Relaxed structures from a DFT study of atomic O adsorbed on Ru(10-15) precovered with 1.2 dmpd per nm²

They can include metastable forms and reference structures, such as a clean host or a free molecule. Learned potentials proposed many of the starting structures, and made any amorphous part.

A slab (C14H22ORu100), relaxed in rev-vdW-DF2 with the first 50 atoms held:
137
Lattice="14.2115 0 0 -6.4626 11.9131 0 0 0 25" pbc="T T F"
Ru 7.378 0.919 6
Ru 6.086 3.301 6
Ru 4.793 5.684 6
Ru 3.501 8.067 6
Ru 2.208 10.449 6
Ru 0.273 0.148 6.134
Ru -1.02 2.53 6.134
Ru -2.312 4.913 6.134
Ru -3.605 7.296 6.134
Ru -4.897 9.678 6.134
Ru 4.793 1.058 6.803
Ru 3.501 3.441 6.803
Ru 2.208 5.824 6.803
Ru 0.916 8.206 6.803
Ru -0.377 10.589 6.803
Ru 11.899 0.287 6.937
Ru 10.607 2.67 6.937
Ru 9.314 5.053 6.937
Ru 8.022 7.435 6.937
Ru 6.729 9.818 6.937
Ru 2.208 1.198 7.607
Ru 0.916 3.581 7.607
Ru -0.377 5.963 7.607
Ru -1.669 8.346 7.607
Ru -2.962 10.729 7.607
Ru 9.314 0.427 7.741
Ru 8.022 2.81 7.741
Ru 6.729 5.192 7.741
Ru 5.437 7.575 7.741
Ru 4.144 9.957 7.741
Ru -0.377 1.338 8.411
Ru -1.669 3.72 8.411
Ru -2.962 6.103 8.411
Ru -4.254 8.485 8.411
Ru -5.547 10.868 8.411
Ru 6.729 0.567 8.544
Ru 5.437 2.949 8.544
Ru 4.144 5.332 8.544
Ru 2.852 7.714 8.544
Ru 1.559 10.097 8.544
Ru 11.25 1.477 9.214
Ru 9.957 3.86 9.214
Ru 8.665 6.242 9.214
Ru 7.372 8.625 9.214
Ru 6.08 11.008 9.214
Ru 4.144 0.706 9.348
Ru 2.852 3.089 9.348
Ru 1.559 5.471 9.348
Ru 0.267 7.854 9.348
Ru -1.026 10.237 9.348
Ru 8.67 1.619 10.026
Ru 7.378 4.004 10.018
Ru 6.085 6.388 10.02
Ru 4.797 8.771 10.017
Ru 3.507 11.154 10.018
Ru 1.566 0.85 10.123
Ru 0.271 3.227 10.117
Ru -1.024 5.612 10.112
Ru -2.315 7.993 10.117
Ru -3.609 10.379 10.115
Ru 6.078 1.766 10.771
Ru 4.79 4.137 10.779
Ru 3.497 6.526 10.787
Ru 2.196 8.898 10.804
Ru 0.892 11.289 10.807
Ru 11.889 3.364 10.935
Ru 10.59 5.746 10.929
Ru 9.297 8.134 10.939
Ru 8.008 10.511 10.949
Ru 13.173 0.977 10.952
Ru 3.492 1.882 11.641
Ru 2.172 4.268 11.62
Ru -0.412 9.034 11.595
Ru -1.702 11.414 11.637
Ru 10.57 1.111 11.74
Ru 9.276 3.497 11.716
Ru 7.988 5.872 11.717
Ru 0.896 6.657 11.66
Ru 6.703 8.261 11.731
Ru 5.41 10.642 11.749
Ru 0.87 2.018 12.339
Ru -0.391 4.406 12.317
Ru -1.672 6.808 12.312
Ru -2.983 9.177 12.313
Ru -4.302 11.545 12.342
Ru 2.849 10.807 12.447
Ru 7.969 1.233 12.483
Ru 6.703 3.646 12.462
Ru 5.405 6.015 12.461
Ru 4.095 8.389 12.481
Ru 12.583 2.212 13.112
Ru 11.328 4.58 13.137
Ru 10.015 6.999 13.138
Ru 8.713 9.345 13.116
Ru 7.422 11.733 13.094
Ru 5.484 1.398 13.323
Ru 4.141 3.827 13.297
Ru 2.866 6.235 13.257
Ru 1.638 8.508 13.294
Ru 0.275 11.001 13.306
O 0.784 9.627 14.539
C 11.371 3.403 14.993
C 9.07 7.708 14.997
H 10.367 2.99 15.139
C 3.28 4.818 15.096
H 9.497 5.171 15.209
C 10.464 5.687 15.159
H 8.173 7.101 15.161
H -1.768 7.892 15.25
C 5.387 0.439 15.301
H 12.173 2.703 15.321
C 4.586 2.761 15.325
H 2.366 4.259 15.332
C -2.592 4.809 15.26
H -0.83 6.115 15.303
C -3.831 7.135 15.257
H 8.938 8.765 15.323
H 4.346 0.101 15.357
H 3.6 2.284 15.408
H 7.54 3.021 15.422
C 4.57 4.202 15.376
H 6.673 4.806 15.355
H 3.205 5.895 15.394
C 5.699 1.832 15.457
H 5.509 6.129 15.515
H -0.518 4.407 15.636
H -3.014 9.087 15.616
H -0.351 11.626 15.687
C 5.714 5.087 15.808
C -1.24 5.223 15.793
C -2.727 8.034 15.764
H 7.735 1.339 15.926
C 7.065 2.208 15.986
H -2.564 7.87 16.844
H 5.828 5.055 16.907
H -1.302 5.426 16.877
H 6.994 2.517 17.044

A slab (C14H22ORu100), relaxed in rev-vdW-DF2 with the first 50 atoms held:
137
Lattice="14.2115 0 0 -6.4626 11.9131 0 0 0 25" pbc="T T F"
Ru 7.378 0.919 6
Ru 6.086 3.301 6
Ru 4.793 5.684 6
Ru 3.501 8.067 6
Ru 2.208 10.449 6
Ru 0.273 0.148 6.134
Ru -1.02 2.53 6.134
Ru -2.312 4.913 6.134
Ru -3.605 7.296 6.134
Ru -4.897 9.678 6.134
Ru 4.793 1.058 6.803
Ru 3.501 3.441 6.803
Ru 2.208 5.824 6.803
Ru 0.916 8.206 6.803
Ru -0.377 10.589 6.803
Ru 11.899 0.287 6.937
Ru 10.607 2.67 6.937
Ru 9.314 5.053 6.937
Ru 8.022 7.435 6.937
Ru 6.729 9.818 6.937
Ru 2.208 1.198 7.607
Ru 0.916 3.581 7.607
Ru -0.377 5.963 7.607
Ru -1.669 8.346 7.607
Ru -2.962 10.729 7.607
Ru 9.314 0.427 7.741
Ru 8.022 2.81 7.741
Ru 6.729 5.192 7.741
Ru 5.437 7.575 7.741
Ru 4.144 9.957 7.741
Ru -0.377 1.338 8.411
Ru -1.669 3.72 8.411
Ru -2.962 6.103 8.411
Ru -4.254 8.485 8.411
Ru -5.547 10.868 8.411
Ru 6.729 0.567 8.544
Ru 5.437 2.949 8.544
Ru 4.144 5.332 8.544
Ru 2.852 7.714 8.544
Ru 1.559 10.097 8.544
Ru 11.25 1.477 9.214
Ru 9.957 3.86 9.214
Ru 8.665 6.242 9.214
Ru 7.372 8.625 9.214
Ru 6.08 11.008 9.214
Ru 4.144 0.706 9.348
Ru 2.852 3.089 9.348
Ru 1.559 5.471 9.348
Ru 0.267 7.854 9.348
Ru -1.026 10.237 9.348
Ru 8.672 1.623 10.016
Ru 7.383 4.008 10.018
Ru 6.087 6.385 10.025
Ru 4.797 8.771 10.021
Ru 3.496 11.152 10.016
Ru 1.562 0.846 10.118
Ru 0.269 3.229 10.115
Ru -1.018 5.616 10.121
Ru -2.316 7.993 10.12
Ru -3.607 10.377 10.114
Ru 6.072 1.748 10.807
Ru 4.772 4.141 10.806
Ru 3.492 6.532 10.772
Ru 2.203 8.904 10.779
Ru 0.911 11.293 10.787
Ru 13.174 0.981 10.929
Ru 11.89 3.369 10.937
Ru 9.298 8.127 10.946
Ru 8.013 10.509 10.937
Ru 10.588 5.743 10.952
Ru 3.465 1.887 11.596
Ru 2.178 4.266 11.635
Ru 0.906 6.651 11.646
Ru -0.414 9.035 11.62
Ru 10.578 1.11 11.714
Ru 9.285 3.493 11.736
Ru 6.695 8.262 11.731
Ru 5.4 10.646 11.714
Ru -1.692 11.419 11.663
Ru 7.99 5.878 11.751
Ru 0.913 2.031 12.316
Ru -0.396 4.42 12.321
Ru -1.713 6.779 12.339
Ru -3.014 9.161 12.343
Ru -4.27 11.56 12.314
Ru 6.729 3.656 12.448
Ru 7.969 1.242 12.482
Ru 5.391 6.001 12.479
Ru 4.116 8.409 12.458
Ru 2.821 10.784 12.461
Ru 12.595 2.231 13.138
Ru 11.293 4.573 13.113
Ru 10.005 6.97 13.091
Ru 8.702 9.355 13.113
Ru 7.445 11.723 13.137
Ru 5.513 1.364 13.296
Ru 4.149 3.855 13.304
Ru 2.904 6.175 13.329
Ru 1.558 8.6 13.298
Ru 0.279 11.001 13.253
O 4.653 2.482 14.537
C 11.581 2.87 14.979
C 7.521 10.527 14.988
H 10.687 2.246 15.086
C 0.685 9.575 15.094
H 6.527 10.095 15.144
H 12.062 0.328 15.177
C 13.016 0.87 15.153
C -0.016 0.027 15.259
H 1.731 1.359 15.27
C 12.89 2.314 15.27
H 11.416 3.917 15.32
C 2.963 5.281 15.339
C 2.069 7.568 15.333
H 5.012 7.952 15.258
H -0.21 8.987 15.328
H 8.34 9.849 15.321
H 0.724 3.072 15.362
C 3.225 6.69 15.432
C 1.998 9.009 15.372
H 4.077 9.697 15.357
H 0.569 10.649 15.389
H 1.943 4.914 15.486
H 1.107 7.054 15.457
H 2.858 10.972 15.501
H -4.396 11.581 15.637
H -0.542 4.27 15.676
H 3.74 4.6 15.703
C 1.331 0.473 15.78
C -0.254 3.22 15.835
H 5.306 6.294 15.786
C 3.106 9.941 15.801
C 4.603 7.136 15.869
H 1.271 0.697 16.86
H -0.14 3.051 16.921
H 4.583 7.468 16.922
H 3.214 9.92 16.901

A slab (C14H22ORu100), relaxed in rev-vdW-DF2 with the first 50 atoms held:
137
Lattice="14.2115 0 0 -6.4626 11.9131 0 0 0 25" pbc="T T F"
Ru 7.378 0.919 6
Ru 6.086 3.301 6
Ru 4.793 5.684 6
Ru 3.501 8.067 6
Ru 2.208 10.449 6
Ru 0.273 0.148 6.134
Ru -1.02 2.53 6.134
Ru -2.312 4.913 6.134
Ru -3.605 7.296 6.134
Ru -4.897 9.678 6.134
Ru 4.793 1.058 6.803
Ru 3.501 3.441 6.803
Ru 2.208 5.824 6.803
Ru 0.916 8.206 6.803
Ru -0.377 10.589 6.803
Ru 11.899 0.287 6.937
Ru 10.607 2.67 6.937
Ru 9.314 5.053 6.937
Ru 8.022 7.435 6.937
Ru 6.729 9.818 6.937
Ru 2.208 1.198 7.607
Ru 0.916 3.581 7.607
Ru -0.377 5.963 7.607
Ru -1.669 8.346 7.607
Ru -2.962 10.729 7.607
Ru 9.314 0.427 7.741
Ru 8.022 2.81 7.741
Ru 6.729 5.192 7.741
Ru 5.437 7.575 7.741
Ru 4.144 9.957 7.741
Ru -0.377 1.338 8.411
Ru -1.669 3.72 8.411
Ru -2.962 6.103 8.411
Ru -4.254 8.485 8.411
Ru -5.547 10.868 8.411
Ru 6.729 0.567 8.544
Ru 5.437 2.949 8.544
Ru 4.144 5.332 8.544
Ru 2.852 7.714 8.544
Ru 1.559 10.097 8.544
Ru 11.25 1.477 9.214
Ru 9.957 3.86 9.214
Ru 8.665 6.242 9.214
Ru 7.372 8.625 9.214
Ru 6.08 11.008 9.214
Ru 4.144 0.706 9.348
Ru 2.852 3.089 9.348
Ru 1.559 5.471 9.348
Ru 0.267 7.854 9.348
Ru -1.026 10.237 9.348
Ru 8.673 1.627 10.018
Ru 7.373 3.999 9.999
Ru 6.091 6.38 10.023
Ru 4.792 8.767 10.018
Ru 3.496 11.155 10.022
Ru 1.568 0.845 10.115
Ru 0.275 3.226 10.109
Ru -1.022 5.625 10.144
Ru -2.306 7.985 10.137
Ru -3.607 10.389 10.114
Ru 6.082 1.762 10.789
Ru 4.79 4.139 10.793
Ru 3.495 6.527 10.773
Ru 2.205 8.9 10.773
Ru 0.908 11.287 10.796
Ru 13.165 0.983 10.94
Ru 11.882 3.359 10.937
Ru 10.582 5.74 10.943
Ru 9.297 8.124 10.939
Ru 8.007 10.507 10.941
Ru 2.172 4.26 11.617
Ru 0.885 6.654 11.634
Ru -0.423 9.022 11.625
Ru 10.576 1.112 11.731
Ru 3.471 1.895 11.657
Ru 8 5.888 11.738
Ru 6.692 8.262 11.712
Ru 5.406 10.635 11.714
Ru -1.692 11.411 11.653
Ru 9.303 3.494 11.755
Ru 0.893 2.026 12.315
Ru -0.356 4.363 12.312
Ru -2.987 9.236 12.307
Ru -4.264 11.573 12.322
Ru -1.649 6.817 12.392
Ru 7.961 1.228 12.478
Ru 6.666 3.624 12.476
Ru 5.395 6.006 12.466
Ru 4.121 8.402 12.457
Ru 2.803 10.778 12.466
Ru 12.569 2.231 13.122
Ru 11.286 4.461 13.141
Ru 7.425 11.771 13.146
Ru 5.479 1.429 13.225
Ru 9.91 7.003 13.156
Ru 8.741 9.324 13.161
Ru 4.188 3.791 13.258
Ru 2.879 6.168 13.296
Ru 1.57 8.575 13.297
Ru 0.291 10.967 13.263
O -2.683 6.224 14.023
C 12.906 0.677 14.967
H 11.993 0.094 15.129
H 7.553 7.877 15.122
C 8.587 8.23 15.052
C 3.086 5.035 15.16
C 0.731 9.346 15.165
H 6.79 10.051 15.187
C 7.773 10.538 15.165
C -0.017 0.069 15.263
H 2.071 0.728 15.306
H 12.801 1.738 15.297
C 2.136 7.314 15.31
H 5.042 7.79 15.332
H 4.105 9.516 15.33
C 8.893 9.62 15.305
H 2.097 4.603 15.35
C 3.308 6.455 15.386
H 1.178 6.792 15.416
H 9.323 7.49 15.413
H -0.167 8.746 15.352
C 2.046 8.765 15.388
H -3.493 10.83 15.386
H 3.915 4.367 15.481
H 0.617 10.403 15.489
H 0.871 1.995 15.586
H 5.407 6.094 15.662
H 2.87 10.726 15.686
C 1.104 0.937 15.782
H -3.291 9.122 15.801
C 4.676 6.896 15.852
C 3.157 9.677 15.859
C -3.973 9.981 15.89
H 1.22 0.803 16.873
H 4.667 7.104 16.937
H 3.336 9.542 16.941
H -4.075 10.23 16.962
